With DD-PBE0 on HSE06 geometries, we obtain for the C_O-Zr_Hf complex in polar orthorhombic hafnia (Pca21, no. 29) (charge +1, spin 1/2, on the O site with 4 Hf at a mean 2.18 Å, about C1 symmetry, nucleus: Hf with 7 O at 2.03 to 2.25 Å, 4.51 Å from the atom with the most spin) (remark: the electron may be partly the host's own) a Voronoi spin population of the atom of 0.005 electrons.